Calculated properties

β-molybdenum digermanide in I4/mmm, element: Ge by r²SCAN -> principal EFG component V_zz at Ge -0.68 10²¹ V/m², asymmetry parameter of the electric field gradient at the germanium site 0.00, quadrupole coupling of ⁷³Ge 3.24 MHz, frequency of ⁷³Ge's highest NQR line 0.54 MHz